Simulation summary

## unsupported (0001) film of hexagonal (P-3m1) La2O3, 4 cation layers thick, indexed on a 3.9 × 3.9 × 6.1 Å cell, 2×2 supercell, 1 × (3 O replaced by 2 N) on each face per 53 Å² cell
one-shot HSE06 on r²SCAN+rVV10 orbitals and geometries results
remark: this method missed its lab check; the k-mesh can miss a band edge
IP (bulk VBM, average of both sides): 6.09 eV

## free-standing HfO2 slab (parent phase: tetragonal P42/nmc, orientation: (101), cation layers: 6), indexed on a 3.6 × 3.6 × 5.2 Å cell, with 2 H2O taken up on each face, doped with 2 N for O and 1 O vacancy per 45 Å² cell, dopants in the outermost cation layer at the face with the lower vacuum level before doping
one-shot HSE06 on r²SCAN+rVV10 orbitals and geometries results
remark: not checked against measurements; the doped film is only metastable; sensitive to the arrangement of H; the k-mesh can miss a band edge
IP (face with the higher vacuum level prior to doping): 6.32 eV
vacuum level minus VBM at the face whose vacuum level was lower before doping: 5.90 eV
E_A at the face with the higher vacuum level prior to doping: 1.59 eV
electron affinity at the face with the lower vacuum level before doping: 1.16 eV
theoretical electronic band gap (counting any surface states): 4.7 eV